Th2CdTe [Fm-3m], wavelength: 633, thickness: 10
functional: PBEsol, from the optical spectrum
free-carrier plasma energy: 4.18 eV

antifluorite Rb₂Te
functional: r²SCAN+rVV10
net magnetization: 0.00 Bohr magnetons per atom

Ra₂ZnF₆ [Fm3̄m, No. 225]
functional: DFT-HSE06
calculated band gap Eg: 7.39 eV

YNb₄TcRu₄ [P4/mmm, No. 123]
functional: DFT-r2SCAN
atomic volume: 16.8 Å³/atom